{"compound": "rhombohedral GeBi₂SeTe₃", "space_group": "No. 160", "method": "rev-vdW-DF2", "density [g/cm³]": 7.246, "mean distance to the nearest neighbour [Å]": 2.984, "lattice constant a [Å]": 4.297, "lattice constant c [Å]": 40.95, "mean distance from the Bi site to its 6 nearest neighbours [Å]": 3.122}
{"compound": "orthorhombic TiZr₃O₈", "space_group": "No. 47", "method": "r²SCAN", "density [g/cm³]": 5.896, "mean distance to the nearest neighbour [Å]": 2.140, "lattice constant a [Å]": 3.565, "lattice constant b [Å]": 5.021, "lattice constant c [Å]": 7.073, "mean distance from the Ti site to its 8 nearest neighbours [Å]": 2.124}
{"compound": "SiSn", "space_group": "P63mc", "method": "GGA-PBE", "density [g/cm³]": 4.386, "mean distance to the nearest neighbour [Å]": 2.620, "lattice constant a [Å]": 4.272, "lattice constant c [Å]": 7.032, "shortest distance from Sn to another atom [Å]": 2.620}
{"compound": "tetragonal WCrO₆", "space_group": "No. 103", "method": "r²SCAN", "density [g/cm³]": 5.467, "mean distance to the nearest neighbour [Å]": 1.730, "lattice constant a [Å]": 4.964, "lattice constant c [Å]": 8.180, "mean distance from the Cr site to its 5 nearest neighbours [Å]": 1.752}